Computed values

Calculations on Hf2InSc4Tl in #123 (+1.5% (001) biaxial strain) with HSE06 yield a calculated band gap of 0.00 eV.